monoclinic Ba₃Au₄Cu₂ (001) surface (C2/m, No. 12), film 8.7 angstroms in thickness
functional: DFT-LDA
work function Φ: 2.65 eV

monoclinic Hg₃ZrSe₂Cl₆ (P2₁/c, No. 14), Ga_Hg (site 1 of 2), dopant: Ga, 16.7%
functional: r2SCAN+rVV10
total spin magnetic moment of the cell: 1 Bohr magnetons
maximum site-projected spin moment: 0.260 Bohr magnetons